DFT results

2H-Ge by PET-MAD-S 1.6 (machine-learned potential) → lowest optical phonon at the zone centre (negative if imaginary) 60.47 cm⁻¹
ordered Sc₀.₂₅Al₀.₇₅N in Cm, +1% isotropic strain within the (100) plane by r2SCAN → mean electron effective mass 0.34 m_e
CaCo2P2 in I4/mmm, on the lattice of LaCo2P2 by PBE → net magnetic moment 0.2 μB/atom
ReMoS₄, two-dimensional crystal by PBE → density of states within about 0.2 eV of the Fermi level 0.553 states/eV per atom